| crystal | symmetry | system | theory | remark | lowest principal value of the elastic dipole (positive if it expands the crystal) (charge +1, Fermi level at the valence band top) [eV] | middle principal value of the elastic dipole (positive if it expands the crystal) (charge +1, Fermi level at the valence band top) [eV] | highest principal value of the elastic dipole (positive if it expands the crystal) (charge +1, Fermi level at the valence band top) [eV] |
|---|---|---|---|---|---|---|---|
| theta-Al2O3 | C2/m | fluorine–magnesium defect pair (F(O)–Mg(Al)), minimum-energy configuration at every charge state | HSEsol | the supercell may bias an open shell's anisotropy; not checked against measurements | 4.5 | 10.5 | 10.8 |